DFT results

CsYHgSe3 in Cmcm
functional: TASK
hole effective mass (harmonic mean over directions): 0.594 m_0